DFT results

We ran AM05 on a (010)-oriented surface of Fe$_2$Co (Fmmm) (t$_{film}$ = 4.0 Å) and found that its work function is 4.57 eV.
When the (10-11) surface of hexagonal La2O2S (P-3m1) (9.3 Å film) is calculated with PBE0@PBE, the calculated smallest direct gap is 5.279 eV.
When PtPdSi$_2$ (Pmc2$_1$) is calculated with r2SCAN, the density of states within about 0.2 eV of the Fermi level is 0.232 states/eV per atom.
We ran PBEsol on Pt8GeSi7 (Pm) and found that its lattice constant a is 5.937 Å, its lattice constant b is 3.615 Å, its lattice constant c is 11.23 Å and its β of the conventional cell is 90.10 °.
We ran LDA on Rb$_2$KF$_3$ (C2/c) and found that its calculated band gap is 5.51 eV.
We ran PBE on Cd$_3$Hg$_3$S$_3$Te$_2$Se (P31m) and found that its lattice constant a is 7.611 Å and its lattice constant c is 7.234 Å.
When the Pd$_{\mathrm{Au}}$ defect in hcp Au (P6$_3$/mmc) (substituted fraction x = 1/36) is calculated with PBEsol, the lattice constant a is 2.835 Å, the lattice constant c is 4.871 Å, the mean distance from the doped site to its 12 nearest neighbours is 2.865 Å and the change in volume per atom is -0.466 %.
We ran PBEsol on the Ga$_{\mathrm{Mg}}$ defect in Sc$_6$MgCdC$_2$ (Fm$\bar{3}$m) (substituted fraction x = 1/4) and found that its lattice constant a is 9.053 Å, its mean distance from the doped site to its 12 nearest neighbours is 3.127 Å and its change in volume per atom is -1.215 %.
We ran PET-OMat-S (machine-learned potential) on a (110)-oriented surface of L10 NiFe (t$_{film}$ = 8.9 Å) and found that its surface energy is 2.48 J/m².
When a 2D slab of 3R-TaS$_2$ (thickness of 4 layers) is calculated with PBE+D3(BJ), the density of states within about 0.2 eV of the Fermi level is 0.734 states/eV per atom.
When the neutral As$_{\mathrm{In}}$ defect in In$_4$As$_3$P (P$\bar{4}$3m) (supercell size: 32 atoms) is calculated with PBEsol, the calculated widest gap near the Fermi level is 0.279 eV and the calculated gap between filled and empty levels is 0.279 eV.
When the (100) surface of Mn2Sb (P4/nmm) (7.7 Å film) is calculated with LDA (remark: not the ground state; doubtful: the cells may differ in a second way, such as a distortion that only some of them made, so their differences needn't come from the stated change), the magnetic moment is 1.84 μB per atom.
When the (001) surface of KSbS2 (C2/c) (8.9 Å film) is calculated with PBEsol, the ionization energy is 4.54 eV.
We ran optB88-vdW on Ti$_2$MoWSi$_8$ (C222) and found that its formation energy is -0.34 eV per atom.
We ran PBE on the Ti$_{\mathrm{Mg}}$ defect in MgCu$_4$Sn (F$\bar{4}$3m) (substituted fraction x = 1/4) and found that its substitution energy is 0.48 eV.
We ran PBEsol on 1T-TiSe2 (P-3m1) (remark: doubtful: it includes the strain energy of another functional's geometry) and found that its formation energy is -1.13 eV per atom.
We ran AM05 on a (110)-oriented surface of rocksalt ZrN (t$_{film}$ = 8.1 Å) and found that its work function is 2.18 eV. When ZrN (Fm-3m) is measured, the work function is 3.9 eV.
When Sc$_2$InN$_3$ (P$\bar{3}$m1) is calculated with r2SCAN, the calculated widest gap near the Fermi level is 1.178 eV and the calculated gap between filled and empty levels is 1.178 eV.
We ran PET-OMat-S (machine-learned potential) on RuCoCuAl3 (Amm2) and found that its lowest optical phonon at the zone centre (negative if imaginary) is 121.8 cm⁻¹.
We ran PBEsol on a (010)-oriented surface of TiTaCoAl$_3$ (Amm2) (t$_{film}$ = 5.6 Å) and found that its work function is 4.09 eV.
When RuIr (P$\bar{6}$m2) is calculated with PBEsol, the density of states within about 0.2 eV of the Fermi level is 0.886 states/eV per atom and the mean Fermi velocity is 5.509 10⁵ m/s.
We ran PBEsol on SnO2 (P6422) and found that its electron effective mass is 0.47 electron masses. Measurements on SnO2 (P42/mnm) find an electron mass of 0.3 m_e (density-of-states).
We ran PBEsol on Li$_3$In$_2$CoO$_6$ (C2/m) and found that its mean distance from Co to its 6 nearest neighbours is 1.943 Å and its mean distance from In to its 6 nearest neighbours is 2.187 Å.
When the neutral V$_{\mathrm{Mo}}$ defect in WMoS$_2$Se$_2$ (P3m1) (supercell size: 24 atoms) is calculated with rev-vdW-DF2, the mean outward shift of the defect site's first shell of neighbours is -0.034 Å and the largest shift of a host atom is 0.114 Å.